DFT results

Formula	Symmetry	Case	Theory	Remark	Lattice thermal conductivity at 300 K (free paths limited by boundaries to 20 nm) [W/(m K)]	Lattice thermal conductivity at 300 K (free paths limited by boundaries to 100 nm) [W/(m K)]	Lattice thermal conductivity at 300 K (free paths limited by boundaries to 1000 nm) [W/(m K)]
4H-silicon carbide	#186	Fe at an interstitial site, 4H polytype, -2 charge state, defect concentration 1×10²⁰ cm⁻³, free-carrier scattering neglected, directionally averaged	PBEsol (partly with r2SCAN force constants) + T-matrix and Boltzmann transport	the same calculation in r2SCAN missed its lab check on dopants that give free carriers; the defect's scattering is probably a little low; from a small supercell, whose images affect the defect strongly	23.7	49.1	90.0